Calculated properties

Rh [Fm-3m, no. 225], ledge along [1-10] on the (110)-oriented surface, no reconstruction, monolayer-high, from the (5 5 -1) vicinal surface with 9.4 Å wide terraces by GGA-PBEsol => reduction in step energy per period due to relaxation -8 meV, broken-bond count per step-edge repeat length (terrace contribution subtracted, neighbour cut-off 3.20 Å) 0.00, period along the step edge 2.67 Å, ledge height 1.33 Å
amorphous InGaZnO_x (In/Ga/Zn molar ratio 2/3/1), Ga atom (bonded to 4 O at 1.80 to 1.90 Å), defect-free quenched configuration #6 by r²SCAN (remark: such values missed their lab check; a learned potential made the glass) => C_Q(⁷¹Ga) 27.7 MHz, ηQ 0.40
initially clean m-WO3(001) with an adsorbed HBr density of 2.8 × 10¹⁴ cm⁻², 1.08 nm² slab cell by r2SCAN+rVV10 => mean QTAIM (Bader) atomic charge in the starting surface, surface O subsequently bonded to 1 added H -0.80 e, mean net atomic charge (Bader) after modification, surface O with 1 added H neighbors -1.08 e
GaN, N self-interstitial paired with Sc on the Ga site (N_i–Sc_Ga), most favourable atomic arrangement for each defect charge by DD-r2SCAN (remark: not checked against measurements) => lowest eigenvalue of the elastic dipole tensor in charge state +1, with the Fermi level at the VBM (positive for lattice expansion) 11.6 eV, elastic dipole tensor, middle principal component, q = +1, EF at VBM, positive if the defect expands the lattice 23.2 eV, elastic dipole tensor, max. principal value (q = +1, EF at VBM, > 0 for expansion) 32.6 eV
P adsorbate on a stepped Ir(211) slab, 1.4 P/nm², most stable site by rev-vdW-DF2 => maximum atomic displacement d_max in the host 0.06 Å, deformation energy E_def of the host lattice 0.06 eV
clean Ru(0001) surface, band of the W-F stretch of F bonded to W (one mode per cell) at the reacting site before the step WF5* → WF4* + F* (earlier: WF6 dissociates at its bond to F), 1.0 nm² per periodic cell by rev-vdW-DF2 => avg. bond length (stretching bonds) 1.861 Å
In on Al's site near the interface of Al2O3 on As-terminated In0.5Ga0.5As(001), depth 5.1 Å into a-Al2O3 above interface 1, the upper In0.5Ga0.5As(001) face with As termination, bonded to 5 O by HSE (remark: one site in one model; this method missed its lab check) => isotropic hyperfine coupling constant A_iso of the 115In nucleus with the most spin density, charge state -1 8355.3 MHz
thermal ALD of Ni2Al3 on Al-terminated Ni2Al3(10-11) from Ni(tmeda)Cl2, then Al(CH3)3, then H2, doses: 10 Pa for 2 s then 100 Pa for 10 s then 100 Pa for 10 s, with 5 s purges, tmeda: tetramethylethylenediamine by a mean-field microkinetic model on RPBE//rev-vdW-DF2 (worse than guessing on published processes) (remark: this model missed its lab check; the precursor already loosens a ligand as it lands; the model has no sink for the precursor's carbon, so any that stays limits growth; the precursor may be bound too weakly, as this method favours another spin; no growth of Ni2Al3, with solid C favoured; that may be false, as this functional puts deposition too far uphill; the co-reactant alone keeps depositing its own metal; a gap in growth may be false, as a full layer can jam in the model) => net Al growth per cycle at 300 °C 0.018 atoms/nm², net Ni growth per cycle at 300 °C 0.00 atoms/nm²
zinc-blende GaP [F-43m], As on Ga's site, charge -1, spin 1/2, about C3v symmetry, nucleus: As with 3 P at 2.40 to 2.42 Å, part of the defect and with the most spin by PBEsol on HSE06 geometries (remark: a mean over unlike nuclei or directions; the isotropic part lacks core polarization; in a test radical the isotropic part was over 25% off the all-electron value) => Fermi contact hyperfine constant of ⁷⁵As 1249 MHz, ⁷⁵As anisotropic HFCC (A∥ − A_iso)/2 88.5 MHz
rock-salt CaO with 4 Mg for Ca in 16 formula units, one quasi-random cell, stress-free, space group Cm, pseudocubic axes a ≤ b ≤ c by r2SCAN+rVV10 (remark: this method missed its lab check) => soft TO mode frequency for E ∥ a 254 cm⁻¹, wavenumber of the soft transverse optical phonon polarised along b 254 cm⁻¹, soft-mode wavenumber along c 109 cm⁻¹, soft-mode fraction of the ionic dielectric tensor component ε_ion,aa 0.08, proportion of the ionic dielectric response along b arising from the soft phonon 0.08, soft-mode dielectric strength normalised to the sum over all polar phonons (E ∥ c) 0.24
MoN [Pnma], Br migration by the interstitial mechanism, at rest Br takes a site of N and pushes that atom out by r²SCAN (remark: not checked against measurements; the small cell strains the interstitial, raising its energy; the small cell strains the saddle, raising its energy; the barrier along one axis is at rougher settings; one hop wasn't confirmed by a DFT saddle, so a barrier may be higher; a lower path may have been missed) => diffusion barrier along [010] without ZPE correction 4.83 eV, migration energy Em along [010] including zero-point energy 4.81 eV
amorphous-state GaF3, ligand transfer F* + SiHCl(CH3)2 → Cl* + SiHF(CH3)2, which hands Cl to a top Ga atom (originally bonded to 5 F), 1.39 nm² slab cell by r2SCAN+rVV10 (remark: not checked against measurements; one site of one small amorphous model) => E_ads before reaction (negative = bound) -0.65 eV, reaction energy at infinite separation of both reactants and products -0.75 eV, energy of the adsorbed product state with respect to the separated reactants -1.31 eV, ΔE_des of the gaseous product 0.56 eV